DFT results

1. gas-phase reaction SiCl3CH2CHCH2 → CH2CHCH2 + SiCl3: r2SCAN+rVV10//PBE0-D3(BJ) (remark: not checked against measurements) reaction enthalpy at 298 K 283.5 kJ/mol
2. gas-phase reaction CH3C(CH2)NC(CH3)NC(CH3)CH3 → CH3C(CH2)NCNC(CH3)CH3 + CH3: CCSD(T)//PBE0-D3(BJ) (remark: not checked against measurements) reaction enthalpy at 298 K 352.4 kJ/mol
3. gas-phase HI activation by Ru(dmbd)(CO)2 to form the oxidative addition product RuH(dmbd)I(CO)2, dmbd: 2,3-dimethylbutadiene: PBE0-D3(BJ)//ωB97X-D3(BJ) (remark: the same calculation in ωB97M-V missed its lab check on transition metals' reaction enthalpies; a species has a lower, rearranged form; the path may end in a higher isomer of the product) reaction enthalpy at 298 K -146.6 kJ/mol
4. gas-phase reaction GeMe3(NHEt) → GeMe3(NH2) + C2H4: r2SCAN-D4//PBE0-D3(BJ) (remark: not checked against measurements) reaction enthalpy at 298 K 69.7 kJ/mol
5. the gas-phase abstraction Pt(CH3)3Cp + H → Pt(CH2)(CH3)2Cp + H2: PW6B95-D3(BJ)//ωB97X-D3(BJ) (remark: the same calculation in ωB97M-V missed its lab check on transition metals' reaction enthalpies) reaction enthalpy at 298 K -17.1 kJ/mol
6. gas-phase reaction ZnH(NEtMe) → ZnH2 + MeN=CHMe: ωB97M(2)//PBE0-D3(BJ) (remark: not checked against measurements) reaction enthalpy at 298 K 97.1 kJ/mol
7. gas-phase reaction CH3CH(CH3)NCHCHO → CH3C(CH3)NCHCHO + H: PBE0-D3(BJ) (remark: not checked against measurements) reaction enthalpy at 298 K 298.8 kJ/mol, reaction entropy at 298 K and 1 bar 124 J/(mol K)
8. gas-phase reaction Al(dmap)Cl2 → Al(CH3NCH2CH(CH3)O)Cl2 + CH3, dmap: 1-dimethylamino-2-propoxide: RPBE//PBE0-D3(BJ) (remark: not checked against measurements) reaction enthalpy at 298 K 252.4 kJ/mol
9. gas-phase reaction ZnMe2 + H2O → ZnMe(OH) + CH4: ωB97M-V//PBE0-D3(BJ) (remark: not checked against measurements) reaction enthalpy at 298 K -62.3 kJ/mol, Gibbs energy of reaction at 298 K and 1 bar -63 kJ/mol, Gibbs energy of reaction at 500 K and 1 bar -63 kJ/mol, Gibbs energy of reaction at 700 K and 1 bar -63 kJ/mol
10. gas-phase reaction Al(N(CH3)2)2(EtCp) → Al(N(CH3)2)(EtCp) + N(CH3)2: rev-vdW-DF2//PBE0-D3(BJ) (remark: not checked against measurements) reaction enthalpy at 298 K 329.2 kJ/mol
11. gas-phase reaction RuCp2 + Si(NH2)4 → Ru(NH2)Cp + Si(NH2)3(cyclo[CHCHCHCHCH]), second reactant: a molecular model of an amino group; surface modeled: silicon nitride: PBE0-D3(BJ)//ωB97X-D3(BJ) (remark: not checked against measurements) reaction enthalpy at 298 K 340.3 kJ/mol
12. gas-phase reaction AlH3(NEtMe2) + HF → AlH2F(NEtMe2) + H2: PBE0-D3(BJ) reaction enthalpy at 298 K -173.2 kJ/mol, reaction entropy at 298 K and 1 bar -25 J/(mol K)